{"compound": "TiPdTe4", "space_group": "P-3m1", "method": "DFT-r2SCAN", "phonon-induced electrical resistivity parallel to the basal plane at 300 K [micro-ohm cm]": 73.37, "e-ph resistivity at 300 K (I ∥ c) [micro-ohm cm]": 114.3, "λe-ph": 0.328, "electron mean free path at 300 K [nm]": 6.457}
{"compound": "cinnabar-type HgTe", "system": "shear strain of +1.2% between the [11-20] and [0001] directions", "experimental value": "unstrained HgTe (zincblende, F-43m): band gap = 0.0 eV (298 K, zero-gap, direct)", "method": "r2SCAN+D4", "theoretical band gap Eg [eV]": 0.78}
{"compound": "Ca1 P1 Pd2 Sb1", "space_group": "I4mm, tetragonal", "method": "MACE-MPA-0 (machine-learned potential)", "elastic modulus C44 [GPa]": 13.49, "νH": 0.404, "longitudinal wave velocity of the polycrystalline aggregate [km/s]": 3.836, "transverse elastic wave velocity in the polycrystal [km/s]": 1.542, "Debye temperature derived from elastic moduli [K]": 191.6}
{"compound": "Cu1 P1 Sn1 Te1", "space_group": "R3m, rhombohedral", "method": "PET-MAD-S 1.6 (machine-learned potential)", "mean atomic volume [A^3/atom]": 25.8}
{"compound": "O5 Pb1 Ti2", "space_group": "Pmmn, orthorhombic", "system": "P = 4.5 GPa", "method": "TPSSh", "theoretical band gap Eg [eV]": 2.63}
{"compound": "Be1 Te1", "space_group": "F-43m, cubic", "method": "DFT-r2SCAN", "total (electronic + ionic) dielectric constant": 8.2}
{"compound": "N1 Ti2 Zr1", "space_group": "Cmmm, orthorhombic", "method": "DFT-HSE06", "formation enthalpy [eV per atom]": -1.10}
{"compound": "Br2 Cl4 K2 Mn1", "space_group": "I4/mmm, tetragonal", "system": "biaxially strained by -1.2% in the (001) plane", "method": "EV93", "net magnetization [μB/atom]": 0.33}